formula & symmetry & case & method & remark & result \\
\hline
bare Mo(110) & - & ordered monolayer of C6H6O (R-OH → RO* + ½ H2, R = phenyl), 4.77 molecules per nm², 2 per cell & optB88-vdW on rev-vdW-DF2 geometries & this kind of calculation missed its lab check; such changes were mostly too negative; noisy by about 0.05 eV & ΔWF upon coating -1.51 eV \\
Pca2_1 ZrO$_2$ (101) slab in vacuum (8 cation layers) & - & polar axis c, with 1 NH3 taken up on each face per 37 Å² cell & r2SCAN on r2SCAN+rVV10 geometries & not checked against measurements; includes the effect of the field from its faces' net charge; the bare film is only metastable; it may have no barrier to the lower form; only metastable & energy of adsorption on the initially bare film, per NH$_3$ (negative when energetically favoured) -1.453 eV \\
Co (cobalt) & #225 & isolated 1.1 nm thick (110) slab, 9 atomic layers & PBEsol & not checked against measurements & E − E$_{bulk}$ per atom at 0 K 0.340 eV/atom; surface excess energy based on nominal area at 0 K 2.89 J m-2 \\
a-AlN & - & reaction Al-N + H2S → Al-SH + H-N of one molecule with one Al-N bond, at one 1.84 Å bond picked for a low transition state, with the attacked Al bonded to 4 N, and the leaving N to 4 Al at angles of 87°, 119° and 125° to the bond & rev-vdW-DF2 on r2SCAN+rVV10 geometries & the same calculation in r2SCAN+rVV10 missed its lab check on reaction energies; a learned potential made the glass; other bonds change too; the search is unsure in glasses with a metal; the attacked bond doesn't fully break & reaction energy relative to the gas-phase molecule and the pristine glass (negative = exothermic) 0.65 eV \\
GaN (gallium nitride) & - & Cd–Sc defect pair ($\mathrm{Cd_{Ga}}$–$\mathrm{Sc_{Ga}}$), charge 0, spin 1/2, about Cs symmetry, nucleus: Ga with 4 N at 1.89 to 1.96 Å, 3.92 Å from the atom with the most spin, mean of 2 alike & DD-PBE0 on HSE06 geometries & - & e²qQ/h for ⁶⁹Ga -8.44 MHz; Voronoi atomic spin population ρ -0.001 electrons \\
surface reaction CCCHCCF$_2$* → CCCHCCF* + F* over θ-CuAl$_2$(101) (Al/Cu termination) & - & - & rev-vdW-DF2 & the saddle has no imaginary mode on a rigid slab & r(C···F) of the scissile bond in the transition structure 1.47 Å; net Bader charge of the adsorbate at the transition state -2.11 e; ZPE difference between transition state and initial state -0.04 eV \\
BH$_2$(ads) on Rh(211) with an initial acetylacetonate coverage of 1.7 per nm² & - & 1.78 nm² cell, acac: acetylacetonate & RPBE//rev-vdW-DF2 & the same calculation in rev-vdW-DF2 missed its lab check on clean surfaces; an adsorbed state may be short-lived; the clean surface's cell may differ in width & change in E$_{ads}$ with respect to the pristine surface (positive = less strongly bound) 0.11 eV \\
amorphous In-Zn oxide (In:Zn = 5:1) & - & O atom (bonded to 4 In; 2.25 Å from the defect) at interstitial H (charge +1; as a hydroxyl; nearest metals Zn at 2.5 Å, In at 2.6 Å, In at 2.7 Å, In at 2.9 Å and In at 3.1 Å) & HSE06 on r2SCAN geometries & such values missed their lab check; a learned potential made the glass & ¹⁷O NMR quadrupolar coupling parameter C_Q -2.47 MHz \\
clean NiSi(010) (Pnma setting, b the shortest axis) & - & O atom (bonded to C, and to Si of the surface) of intact adsorbed dicobalt hexacarbonyl tert-butylacetylene, coverage 0.44 per nm² & r2SCAN ΔSCF on r2SCAN+rVV10 geometries & its lab check passed, but had no case like this; the thin slab distorts; the surface is metastable, as it has a lower form; partly dissociated, with a bond stretched by over 18%; a bond of the surface opens & O 1s binding energy (referenced to the Fermi level, calibrated to one measured line) 532.37 eV \\
perovskite SrTiO$_3$:Ca,Hf (6 Ca_Sr + 6 Hf_Ti per 8 f.u.) & - & one quasi-random cell, stress-free, space group P1, pseudocubic axes a ≤ b ≤ c & PBEsol & the same calculation in r2SCAN+rVV10 missed its lab check; the perovskite cell's tilts and polarity may come from its cation order; the cell is polar, so this may be a frozen ferroelectric's response; omits the quantum motion that keeps real SrTiO3 non-polar & soft TO mode frequency for E ∥ a 68 cm^-1; soft-mode wavenumber along b 184 cm^-1; soft-mode wavenumber along c 182 cm^-1; fraction of the a-axis ionic permittivity due to the soft mode 0.15; fraction of the b-axis ionic permittivity due to the soft mode 0.15; c-axis soft-mode contribution normalized to the c-axis ionic dielectric constant 0.07 \\
α-cristobalite SiO$_2$ (101), 4.9 OCH$_3$ nm⁻² & - & one impact of a neutral 25 eV Ar atom, incident along the normal, aimed at a point 0.1 Å from the highest Si atom, on a line that passes 1.24 Å from H 1.9 Å above the top and 1.33 Å from C 0.8 Å above the top, slab at 0 K, at the moment of the greatest force on the projectile & RPBE on r2SCAN geometries & not checked against measurements; one trajectory, not a mean & potential energy relative to the slab at rest and the projectile at infinity 7.43 eV \\
an extra S atom in amorphous Ru50Ta50 & - & in one cell, at the most stable site, with nearby atoms Ru 2.26, Ru 2.27, Ru 2.36, Ta 2.36, Ta 2.52, Ta 2.53, Ru 2.63 Å away, without zero-point energy & RPBE on rescaled r2SCAN geometries & not checked against measurements; a learned potential made the glass & absorption energy per atom at the most stable site relative to triplet-state S$_2$ gas -1.27 eV \\
α-aluminum oxide & - & C–C defect pair ($\mathrm{C_{Al}}$–$\mathrm{C_{O}}$), charge 0, spin 1/2, about C1 symmetry, nucleus: O with 4 Al at 1.86 to 1.98 Å, 2.78 Å from the atom with the most spin & HSE06 & - & Fermi contact hyperfine coupling a$_{iso}$ of ¹⁷O -16.1 MHz; ¹⁷O dipolar hyperfine coupling T (A∥ = a$_{iso}$ + 2T) -6.07 MHz; ¹⁷O nuclear quadrupole coupling e²Qq/h 2.30 MHz; quadrupole asymmetry parameter 0.57; Voronoi atomic spin population ρ 0.036 electrons; s-projected spin magnetization within the atom's PAW sphere 0.002 electrons \\
the reaction Ru(cymene)* → Ru(cyclo[C(CH(CH3)2)CHCHC(CH2)CHCH])* + H* on Ru(0001) & - & cymene: p-cymene & harmonic transition-state theory on RPBE//rev-vdW-DF2 & an adsorbate's ring lies on the surface, and has nearly left its metal & log10 of the reverse reaction rate per site in s⁻¹ at unit coverages and 300 °C 9.2 \\
bare monoclinic HfO2(-111) & - & Hf atom (bonded to 4 I, and to 2 O of the surface) of intact adsorbed HfI4, coverage 0.76 per nm² & r2SCAN+rVV10 & - & shortest Hf-I bond distance 2.74 Å; length of the longest hafnium–iodine bond 3.01 Å; smallest r(Hf–O) to a substrate atom 1.98 Å; longest Hf–O(surf) bond length 2.10 Å; height h above the top non-H atom of the adsorbate-free slab 1.4 Å \\
unsaturated bond on a Ga atom bonded to three As atoms, close to the interface of HfO$_2$ on GaAs(110) & - & 1.0 Å into the GaAs from interface 1, the upper (110) face of GaAs against HfO2, total charge 0, reaction: Ga• + H2O → Ga-OH + H & r2SCAN+rVV10 & one path at one site in one model; the released atom ends up bonded, not free; may include a change elsewhere in the stack; not checked against measurements & barrier height for the reverse reaction 1.14 eV \\
Cu2O & Pn-3m & Ar migration by the interstitial mechanism, path: the lowest for long-range travel, charge 0 & PBEsol & not a true saddle in this method; an unconfirmed saddle; depends on the cell's size; not checked against measurements & migration volume ΔV$_m$ = ∂E$_m$/∂P -14.6 Å^3; rate of change of the diffusion barrier with equibiaxial tensile strain in the (001) plane, lowest value over orientations -45 meV/%; strain derivative of the migration barrier for biaxial strain in the (001) plane (tensile positive), maximum over orientations 75 meV/%; smallest signed change in migration barrier per unit tensile strain over all orientations, uniaxial stress along [110] -67 meV/%; largest (most positive) strain coefficient of the migration energy among orientations, under uniaxial tension along [110] 54 meV/% \\
amorphous indium-zinc oxide (1:1 In:Zn) & - & O atom (bonded to 4 Zn at 1.96 to 2.04 Å), defect-free, quenched sample 7 & LAK on r2SCAN geometries & such values missed their lab check; a learned potential made the glass & ¹⁷O NMR quadrupolar coupling parameter C_Q -1.99 MHz \\
N(CH3)2 adsorbed on Al-terminated γ-TiAl(110) precovered with 17.5 Al per nm² & - & 1.37 nm² cell & rev-vdW-DF2 & this method missed its lab check on clean surfaces & reaction energy to form it from the gases CH$_4$, NH$_3$ and H$_2$ 0.48 eV; change in E$_{ads}$ with respect to the pristine surface (positive = less strongly bound) -0.43 eV \\
amorphous indium-gallium oxide (2:1 In:Ga) & - & Ga atom (neighbours O at 1.87, 1.90, 1.93 and 2.06 Å; H at 1.75 Å; nearest metal In at 3.17 Å; 1.75 Å from the defect) at an O vacancy holding two H (charge +2; as one H on metal and a hydroxyl; the missing O was bonded to 1 In and 2 Ga; nearest metals Ga at 1.8 Å, Ga at 2.0 Å, In at 2.6 Å, In at 3.3 Å and In at 3.3 Å) & r2SCAN ΔSCF & not checked against measurements; a learned potential made the glass; includes a lasting rearrangement of the glass; without the cell's charged background, about 0.2 eV higher per unit of positive charge & Ga 2p XPS binding energy shift vs. the mean over Ga atoms in the defect-free film -0.01 eV \\
Hf$_{0.5}$Zr$_{0.5}$O$_2$ (polar orthorhombic Pca2₁) doped with Sr on 6.25% of the cation sublattice and charge-balanced by vacancies on 3.12% of O sites & - & (111) film at +2% biaxial strain, one quasi-random Hf15Zr15Sr2O62 cell, uniform polarization reversal through the tetragonal structure & HSE06 on r2SCAN+rVV10 geometries & not checked against measurements; the tetragonal structure is distorted; the reversed state isn't stable & ΔE‡ to reach the t phase 1.5 meV per formula unit \\
α-In$_2$Se$_3$-type monolayer AlInTe$_3$ (Te-Al-Te-In-Te, bottom to top) & - & the polar form is the one with its fourfold metal below, in a form that is polar, but stacked as AbBaC, on its own relaxed lattice & LDA & not checked against measurements; the gap closes away from the polar form, so it's sensitive to the k-mesh & relative energy with respect to the polar structure 2.85 meV per 5-atom cell \\
the reaction SiH4* + Br* → SiH3* + HBr* on Si-terminated Mo3Si(110) precovered with 7.4 Br per nm² & - & 1.35 nm² cell & RPBE//rev-vdW-DF2 & the barrier may be too high, as the path starts above the reactants' lowest state; the layer rearranges into a higher form than its reference, and a lower one may exist; only an estimate, as no saddle converged & ΔE‡ from the separately adsorbed reactants 4.14 eV \\
a shorted capacitor of polar (Pca21) Hf0.5Zr0.5O2 (001) between Ti-ended TiN(111) electrodes & - & 8 cation planes thick, ordered alloy, rock-salt TiN strained to fit the film, abrupt single-domain model, polarization counted from cubic fluorite, with Ta in place of the metal of the electrode's first plane at its top interface, polarized toward the top interface, planes counted from the interface that the polarization points away from & r2SCAN+rVV10 & not checked against measurements & layer-resolved density of states at E$_F$ for cation layer 1 0.19 per eV per cation; layer-resolved density of states at E$_F$ for cation layer 2 0.0098 per eV per cation; layer-resolved density of states at E$_F$ for cation layer 3 0.0012 per eV per cation; layer-resolved density of states at E$_F$ for cation layer 4 0.00010 per eV per cation; layer-resolved density of states at E$_F$ for cation layer 5 8.6e-05 per eV per cation; layer-resolved density of states at E$_F$ for cation layer 6 0.00085 per eV per cation \\
single Sb adatom supported on a WS$_2$ monolayer sheet & - & - & rev-vdW-DF2 & not checked against measurements; a closer site of lower spin may have been missed & adatom adsorption energy E$_{ads}$ (gas-phase atom as zero, negative if bound) -0.290 eV \\
amorphous gallium-zinc oxide (1:1 Ga:Zn) & - & O atom (bonded to 3 Ga; 3.28 Å from the defect) at an O vacancy (charge +2; the missing O was bonded to 2 Ga and 1 Zn; nearest metals Zn at 2.0 Å, Ga at 2.2 Å, Ga at 2.9 Å, Zn at 3.3 Å and Ga at 3.5 Å) & r²SCAN & such values missed their lab check; a learned potential made the glass & ¹⁷O NMR quadrupolar coupling parameter C_Q 6.08 MHz; η (EFG) 0.29 \\
surface reaction Al(C$_2$H$_5$)$_3$(a) → Al(C$_2$H$_5$)$_2$(a) + C$_2$H$_5$(a) on Al-terminated Al$_3$Ta(110) with Ta preadsorbed at 17.9 atoms nm⁻² & - & 1.4 nm² cell & optB88-vdW//rev-vdW-DF2 & the same calculation in rev-vdW-DF2 missed its lab check on clean surfaces' barriers; no saddle, as the path falls straight to the products; the top lies below the separated reactants or products & barrier along the proposed path, relative to the gas-phase reactant -3.31 eV \\
H/Ir(100) (single adatom) & - & - & r2SCAN+rVV10 & - & shortest adatom–Ir bond length at the global-minimum site 1.79 Å; Δz from the clean surface's topmost atom, at the most stable binding site 1.19 Å; Bader charge q in the most favorable site -0.15 e; magnitude of the adatom's Hirshfeld magnetic moment (spin only) at the lowest-energy site 0.00 Bohr magnetons \\
diamond(111) surface whose top C atoms each carry one H & - & ordered monolayer of the alkene C12H7F17 (C-H* + R-CH=CH2 → C-CH2CH2R*, R = 1H,1H,2H,2H-perfluorodecyl), 3.04 molecules per nm², 1 per cell & BEEF-vdW on rev-vdW-DF2 geometries & not checked against measurements & average reaction energy per adsorbate (uncoated surface and gas as reference, negative = favourable) -0.73 eV \\
hydroxylated cubic bixbyite In$_2$O$_3$(111) (3.4 bridging OH/nm²) & - & surface O atom (bonded to 3 In, and to In of the adsorbate; 0.4 Å below the adsorbate-free surface's top heavy atom) beside the adsorbed product of the step O-InMe2* + H2O → O-InMe(OH)* + CH4 (earlier: InMe3 binds at O-H and loses Me as CH4), coverage 0.56 per nm² & r2SCAN+rVV10 & the product may have lower forms & shortest O-In bond distance 2.17 Å; length of the longest oxygen–indium bond 2.33 Å; O–In(ads) bond length 2.07 Å \\
gas-phase electron–TaClBr$_4$ collision process yielding the TaClBr$_3$⁺ fragment ion, a neutral Br atom and 2 free electrons & - & - & CCSD(T)//ωB97X-D3(BJ) & not checked against measurements & thermodynamic energy threshold E$_{thr}$ at 0 K 9.76 eV \\
P vacancy (V_P) near the heterojunction of pseudomorphic In$_{0.5}$Ga$_{0.5}$P with GaAs(001) & - & 0.7 Å into the In0.5Ga0.5P from interface 1, at a site bonded to 3 Ga + 1 In & TASK & one site in one model; not converged with the cell's size; the same calculation in HSE06 missed its lab check & trap energy E$_T$ − E$_V$ for the 0/-1 transition, with respect to the GaAs valence band 0.67 eV \\